* β-Ga2O3 (C2/m) with W on 4.17% of the Ga sites (1.6×10²¹ cm⁻³), periodic array of neutral dopants, site beside 6 O, at the undoped r2SCAN lattice, site symmetry m, no spin-orbit coupling: TASK on r2SCAN geometries (remark: not checked against measurements) calculated mean energy of the second-lowest majority-spin W d level in the gap (above the valence band edge) 3.91 eV, calculated bottom of the second-lowest majority-spin W d level in the gap (above the valence band edge) 3.86 eV, calculated top of the second-lowest majority-spin W d level in the gap (above the valence band edge) 3.95 eV, filling of the second-lowest majority-spin W d level in the gap 100 %, share on W of the second-lowest majority-spin W d level in the gap 79 %